{"compound": "Nd(NO3)(SO4)·3H2O", "space_group": "P21/m", "method": "r2SCAN+rVV10", "conduction-band density-of-states effective mass [m_0]": 6.9, "CB effective density of states at room temperature [cm⁻³]": 4.6e+20, "energy of the next conduction band above the lowest one [eV]": 0.14, "effective mass of holes [m_0]": 8.5, "density of states effective mass of holes [m_0]": 10, "VB effective density of states at room temperature [cm⁻³]": 8.2e+20}
{"compound": "Y2MnFeO6", "space_group": "P21/c", "method": "r2SCAN+U", "conduction-band density-of-states effective mass [m_0]": 2.1, "CB effective density of states at room temperature [cm⁻³]": 7.7e+19, "energy separation to the next conduction band of the same spin [eV]": 0.63, "effective mass of holes [m_0]": 1.0, "density of states effective mass of holes [m_0]": 2.0, "VB effective density of states at room temperature [cm⁻³]": 7.2e+19}
{"compound": "Mg3CoCl8", "space_group": "R-3m", "method": "r2SCAN+U+rVV10", "conduction-band density-of-states effective mass [m_0]": 18, "CB effective density of states at room temperature [cm⁻³]": 1.9e+21, "energy separation to the next conduction band of the same spin [eV]": 0.57, "effective mass of holes [m_0]": 2.2, "density of states effective mass of holes [m_0]": 3.2, "VB effective density of states at room temperature [cm⁻³]": 1.4e+20}
{"compound": "NiB4O7", "space_group": "Cmcm", "method": "r2SCAN+U", "conduction-band density-of-states effective mass [m_0]": 28, "CB effective density of states at room temperature [cm⁻³]": 3.8e+21, "energy separation to the next conduction band of the same spin [eV]": 0.00, "effective mass of holes [m_0]": 2.1, "density of states effective mass of holes [m_0]": 3.2, "VB effective density of states at room temperature [cm⁻³]": 1.4e+20}
{"compound": "C24H26N8", "space_group": "P-1", "method": "r2SCAN+rVV10", "conduction-band density-of-states effective mass [m_0]": 11, "CB effective density of states at room temperature [cm⁻³]": 9e+20, "energy of the next conduction band above the lowest one [eV]": 0.00, "effective mass of holes [m_0]": 8.4, "density of states effective mass of holes [m_0]": 10, "VB effective density of states at room temperature [cm⁻³]": 8.4e+20}
{"compound": "NaInTeS", "space_group": "Cc", "method": "r2SCAN+rVV10", "conduction-band density-of-states effective mass [m_0]": 0.25, "CB effective density of states at room temperature [cm⁻³]": 3.2e+18, "energy of the next conduction band above the lowest one [eV]": 0.75, "effective mass of holes [m_0]": 0.86, "density of states effective mass of holes [m_0]": 1.0, "VB effective density of states at room temperature [cm⁻³]": 2.6e+19}
{"compound": "Rb2Li2ThTe4", "space_group": "C2/m", "method": "r2SCAN+rVV10", "conduction-band density-of-states effective mass [m_0]": 1.8, "CB effective density of states at room temperature [cm⁻³]": 6.2e+19, "energy of the next conduction band above the lowest one [eV]": 0.85, "effective mass of holes [m_0]": 1.2, "density of states effective mass of holes [m_0]": 2.5, "VB effective density of states at room temperature [cm⁻³]": 9.9e+19}
{"compound": "C13H10N4S", "space_group": "C2/c", "method": "r2SCAN+rVV10", "conduction-band density-of-states effective mass [m_0]": 3.3, "CB effective density of states at room temperature [cm⁻³]": 1.5e+20, "energy of the next conduction band above the lowest one [eV]": 0.22, "effective mass of holes [m_0]": 7.1, "density of states effective mass of holes [m_0]": 9.1, "VB effective density of states at room temperature [cm⁻³]": 6.9e+20}
{"compound": "CaP3", "space_group": "C2/m", "method": "r2SCAN", "conduction-band density-of-states effective mass [m_0]": 0.44, "CB effective density of states at room temperature [cm⁻³]": 7.2e+18, "energy of the next conduction band above the lowest one [eV]": 0.52, "effective mass of holes [m_0]": 0.51, "density of states effective mass of holes [m_0]": 0.92, "VB effective density of states at room temperature [cm⁻³]": 2.2e+19}
{"compound": "LaCeAl2O6", "space_group": "R32", "method": "r2SCAN+U", "conduction-band density-of-states effective mass [m_0]": 42, "CB effective density of states at room temperature [cm⁻³]": 6.8e+21, "energy separation to the next conduction band of the same spin [eV]": 0.00, "opposite-spin CB edge relative to the overall CB minimum [eV]": 0.29, "density of states effective mass of holes [m_0]": 14, "VB effective density of states at room temperature [cm⁻³]": 1.3e+21}
{"compound": "AgPt(SO4)2", "space_group": "C2/m", "method": "r2SCAN", "conduction-band density-of-states effective mass [m_0]": 3.8, "CB effective density of states at room temperature [cm⁻³]": 1.9e+20, "energy separation to the next conduction band of the same spin [eV]": 0.31, "effective mass of holes [m_0]": 2.4, "density of states effective mass of holes [m_0]": 3.4, "VB effective density of states at room temperature [cm⁻³]": 1.6e+20}
{"compound": "Sc2PaMoO8", "space_group": "Cmmm", "method": "r2SCAN", "conduction-band density-of-states effective mass [m_0]": 6.4, "CB effective density of states at room temperature [cm⁻³]": 4.1e+20, "energy separation to the next conduction band of the same spin [eV]": 0.13, "effective mass of holes [m_0]": 8.1, "density of states effective mass of holes [m_0]": 9.4, "VB effective density of states at room temperature [cm⁻³]": 7.3e+20}
{"compound": "BaAgTeCl", "space_group": "P4/nmm", "method": "r2SCAN+rVV10", "conduction-band density-of-states effective mass [m_0]": 0.40, "CB effective density of states at room temperature [cm⁻³]": 6.2e+18, "energy of the next conduction band above the lowest one [eV]": 0.58, "effective mass of holes [m_0]": 0.84, "density of states effective mass of holes [m_0]": 1.8, "VB effective density of states at room temperature [cm⁻³]": 6e+19}
{"compound": "RaGd2PtO5", "space_group": "P4/mbm", "method": "r2SCAN", "conduction-band density-of-states effective mass [m_0]": 4.1, "CB effective density of states at room temperature [cm⁻³]": 2.1e+20, "energy separation to the next conduction band of the same spin [eV]": 0.08, "effective mass of holes [m_0]": 2.5, "density of states effective mass of holes [m_0]": 4.5, "VB effective density of states at room temperature [cm⁻³]": 2.4e+20}
{"compound": "K2NaFeO3", "space_group": "Cmme", "method": "r2SCAN+U", "conduction-band density-of-states effective mass [m_0]": 0.60, "CB effective density of states at room temperature [cm⁻³]": 1.2e+19, "energy separation to the next conduction band of the same spin [eV]": 0.27, "effective mass of holes [m_0]": 16, "density of states effective mass of holes [m_0]": 13, "VB effective density of states at room temperature [cm⁻³]": 1.2e+21}
{"compound": "RbTlGa2I4", "space_group": "P2/m", "method": "r2SCAN+rVV10", "conduction-band density-of-states effective mass [m_0]": 0.39, "CB effective density of states at room temperature [cm⁻³]": 6.1e+18, "energy of the next conduction band above the lowest one [eV]": 0.18, "effective mass of holes [m_0]": 0.40, "density of states effective mass of holes [m_0]": 0.47, "VB effective density of states at room temperature [cm⁻³]": 8.2e+18}
{"compound": "NaCuAlF6", "space_group": "P-31c", "method": "r2SCAN", "conduction-band density-of-states effective mass [m_0]": 17, "CB effective density of states at room temperature [cm⁻³]": 1.7e+21, "energy separation to the next conduction band of the same spin [eV]": 0.00, "opposite-spin CB edge relative to the overall CB minimum [eV]": 3.81, "effective mass of holes [m_0]": 31, "density of states effective mass of holes [m_0]": 17}
{"compound": "C6H10Cl4CuN8", "space_group": "P2_1/c", "method": "r2SCAN+rVV10", "conduction-band density-of-states effective mass [m_0]": 11, "CB effective density of states at room temperature [cm⁻³]": 8.8e+20, "energy separation to the next conduction band of the same spin [eV]": 0.00, "opposite-spin CB edge relative to the overall CB minimum [eV]": 2.15, "effective mass of holes [m_0]": 2.1, "density of states effective mass of holes [m_0]": 1.7}
{"compound": "Mg14FeCrO16", "space_group": "Pmmm", "method": "r2SCAN+U", "conduction-band density-of-states effective mass [m_0]": 15, "CB effective density of states at room temperature [cm⁻³]": 1.4e+21, "energy separation to the next conduction band of the same spin [eV]": 0.01, "effective mass of holes [m_0]": 13, "density of states effective mass of holes [m_0]": 11, "VB effective density of states at room temperature [cm⁻³]": 9.2e+20}
{"compound": "RbKIn2Te4", "space_group": "I422", "method": "r2SCAN+rVV10", "conduction-band density-of-states effective mass [m_0]": 0.30, "CB effective density of states at room temperature [cm⁻³]": 4.2e+18, "energy of the next conduction band above the lowest one [eV]": 1.86, "effective mass of holes [m_0]": 0.75, "density of states effective mass of holes [m_0]": 2.2, "VB effective density of states at room temperature [cm⁻³]": 7.9e+19}
{"compound": "AgAlI4", "space_group": "I-4", "method": "r2SCAN+rVV10", "conduction-band density-of-states effective mass [m_0]": 0.36, "CB effective density of states at room temperature [cm⁻³]": 5.3e+18, "energy of the next conduction band above the lowest one [eV]": 0.68, "effective mass of holes [m_0]": 1.8, "density of states effective mass of holes [m_0]": 4.4, "VB effective density of states at room temperature [cm⁻³]": 2.3e+20}
{"compound": "Na4PbO4", "space_group": "P-1", "method": "r2SCAN", "conduction-band density-of-states effective mass [m_0]": 0.44, "CB effective density of states at room temperature [cm⁻³]": 7.3e+18, "energy of the next conduction band above the lowest one [eV]": 1.50, "effective mass of holes [m_0]": 12, "density of states effective mass of holes [m_0]": 11, "VB effective density of states at room temperature [cm⁻³]": 8.8e+20}
{"compound": "Cs2Pt(CN)4Br2", "space_group": "C2/c", "method": "r2SCAN", "conduction-band density-of-states effective mass [m_0]": 3.5, "CB effective density of states at room temperature [cm⁻³]": 1.7e+20, "energy of the next conduction band above the lowest one [eV]": 0.00, "effective mass of holes [m_0]": 5.7, "density of states effective mass of holes [m_0]": 7.6, "VB effective density of states at room temperature [cm⁻³]": 5.2e+20}
{"compound": "C40H24CuN6O6", "space_group": "P-1", "method": "r2SCAN+rVV10", "conduction-band density-of-states effective mass [m_0]": 9.1, "CB effective density of states at room temperature [cm⁻³]": 6.9e+20, "energy separation to the next conduction band of the same spin [eV]": 0.69, "opposite-spin CB edge relative to the overall CB minimum [eV]": 0.69, "effective mass of holes [m_0]": 4.2, "density of states effective mass of holes [m_0]": 3.9}